Simulation summary

Crystal & Case & Method & Bond length d_Ge–H in the product for the bond formed in the reaction [Å] \\
\hline
Ge(111) with a single hydrogen atom chemisorbed on each first-layer germanium atom & etch step (*Ge)Si(OH)3 + HF(g) → *GeH + SiF(OH)3(g) (HF breaking the last Si-Ge back bond), 1.25 nm² surface cell & r2SCAN+rVV10 & 1.54 \\